r²SCAN gives La3Tl (space group Pm-3m) (remark: the magnetic order is undecided) a magnetization M of 0.3 μ_B/atom.
r²SCAN predicts that BaY2Si3O10 (space group P4/mmm) has a magnetization M of 0.0 μ_B/atom.
r²SCAN gives Cd3PoSe2 (space group Imm2) a magnetization M of 0.0 μ_B/atom.
r2SCAN+rVV10 gives tetragonal TlTe2 (space group P4/mmm) a magnetization M of 0.0 μ_B/atom.
PBEsol predicts that L12 Cu3Al has a magnetization M of 0.0 μ_B/atom.
r2SCAN+rVV10 predicts that hemimorphite (Zn4Si2O7(OH)2·H2O) has a magnetization M of 0.0 μ_B/atom.
r²SCAN gives hexagonal TiMoC2 (space group P63/mmc) a magnetization M of 0.0 μ_B/atom.
r2SCAN+rVV10 gives tetragonal BaHgSiTe4 (space group I-4) a magnetization M of 0.0 μ_B/atom.
rev-vdW-DF2 gives orthorhombic antimony trifluoride (SbF3) (space group Pnma) a magnetization M of 0.0 μ_B/atom.
r²SCAN predicts that rhombohedral AcAuSe2 (space group R-3m) has a magnetization M of 0.0 μ_B/atom.
PBE predicts that cubic Ti3Mo (space group Fm-3m) has a magnetization M of 0.5 μ_B/atom.
r2SCAN+D4 gives BiSiTe3 (space group R-3) a magnetization M of 0.0 μ_B/atom.
r2SCAN+rVV10 gives trigonal Li2BaCaBi2 (space group P-3m1) a magnetization M of 0.0 μ_B/atom.
r2SCAN+rVV10 predicts that cubic BaSrYSbO6 (space group F-43m) has a magnetization M of 0.0 μ_B/atom.
PBEsol predicts that cubic YRhH3 (space group Pm-3m) has a magnetization M of 0.0 μ_B/atom.
r2SCAN+rVV10 predicts that tetragonal potassium tetrachloroiodate (KICl4) (space group I4/mcm) has a magnetization M of 0.0 μ_B/atom.
r2SCAN+rVV10 gives tetragonal LiScSe2 (space group I41/amd) a magnetization M of 0.0 μ_B/atom.
r²SCAN predicts that monoclinic BiSb(AsO4)2 (space group Pm) has a magnetization M of 0.0 μ_B/atom.
r²SCAN gives BaTl7Pb (space group I4mm) a magnetization M of 0.0 μ_B/atom.
r2SCAN+U gives gamma-LiFeO2 (space group I41/amd) a magnetization M of 0.0 μ_B/atom.
r2SCAN+rVV10 predicts that trigonal Cs2PbGeBr6 (space group P-3m1) has a magnetization M of 0.0 μ_B/atom.
PBEsol gives marcasite-type FeP2 (space group Pnnm) a magnetization M of 0.0 μ_B/atom.
r2SCAN+rVV10 predicts that K2GeAs2 (space group Ibam) has a magnetization M of 0.0 μ_B/atom.
r2SCAN+U gives monoclinic Li3Ni5FeO9 (space group C2/m) (remark: the magnetic order is undecided) a magnetization M of 0.5 μ_B/atom.